Ba2GeSb4S10 (space group P42/mbc)
functional: Pollmann-Büttner model on r2SCAN+rVV10, with the ions' screening
binding energy of the direct exciton with the ions' screening: 0.0225 eV
radius of the direct exciton with the ions' screening: 16.7 Å